Calculated properties

Within r²SCAN with spin-orbit coupling, by independent particles and with the shift to HSE06's gap, where absorption reaches 1 per μm, Cs3Sb2Br9 [P-3m1] (gap: HSE06, wavelength: 589, thickness: 500) (remark: by direct transitions alone, 0.09 eV above the indirect gap) is found to have a photon energy at which absorption reaches 1 per μm with spin-orbit coupling of 2.40 eV. The (100) facet of Os2MgO6 [P42/mnm] was studied in DFT-r2SCAN, where its surface energy equals 1.54 J/m2.